First-principles data

Within r2SCAN, Cu substituting for Co in CoNi3Al4 (space group C2/m) (1 in 4) (remark: doubtful) is found to have a substitutional energy of 0.67 eV. Within PET-MAD-S 1.6 (machine-learned potential), S substituting for P in Ti4CP2N (space group P-3m1) (1 in 8) is found to have a substitutional energy of -0.86 eV. Within PET-OMat-S (machine-learned potential), a N_Se center in orthorhombic Pd3Se (space group Cmcm, No. 63) (1 in 8) is found to have a substitutional energy of 2.46 eV. A Cd_Sc center in tetragonal ScMgNO (space group P4/mmm, No. 123) (1 in 8) was studied in PBEsol, where its substitutional energy equals 6.40 eV. S substituting for O (4-fold site) in CaIrO3 (space group Cmcm) (1 in 18) was studied in PBEsol, where its substitutional energy equals 3.18 eV. Within r2SCAN, a Ru_Al center (next to 8 Al and 3 Mn) in gamma2-Al8Mn5 (1 in 16) is found to have a substitutional energy of -1.39 eV. Sc substituting for Ta (next to 6 Nb and 2 Ta) in Ta3Nb13 (space group Amm2) (1 in 6) was studied in MACE-MPA-0 (machine-learned potential), where its substitutional energy equals 0.67 eV. A Li_Pd center (site 2 of 2) in orthorhombic AgPd4Ti3 (space group Pmma, No. 51) (1 in 16) was studied in PBEsol, where its substitutional energy equals 1.24 eV. A S_P center (next to 1 B) in orthorhombic Ga2B3P5 (space group Imm2, No. 44) (1 in 15) was studied in HSE06, where its substitutional energy equals 0.66 eV. Within LDA, an As_In center in InN (1 in 24) is found to have a substitutional energy of 1.77 eV. An Al_Si center in tetragonal TiHf2SiO8 (space group I-4m2, No. 119) (1 in 4) was studied in r²SCAN+D3(BJ)-ATM, where its substitutional energy equals 2.89 eV. Cu substituting for Ni in Ru5Ni (space group R32) (1 in 4) was studied in LDA (remark: doubtful: it includes the strain energy of another functional's geometry), where its substitutional energy equals 0.56 eV. A Cd_Ga center (site 3 of 7) in trigonal ordered In0.125Ga0.875Te0.375Se0.625 (space group P3m1, No. 156) (1 in 21) was studied in PET-OMat-S (machine-learned potential) (remark: doubtful: it includes the strain energy of another functional's geometry), where its substitutional energy equals 0.87 eV. Within r2SCAN, a C_B center in tetragonal In2Ru2LaB (space group P4/mmm, No. 123) (1 in 4) is found to have a substitutional energy of 0.99 eV. P substituting for B in AlB2 (space group P6/mmm) (1 in 48) was studied in OFR2 (remark: doubtful), where its substitutional energy equals 2.67 eV. Within r2SCAN, Cd substituting for Al in InAl2 (space group P-3m1) (1 in 18) is found to have a substitutional energy of 0.09 eV.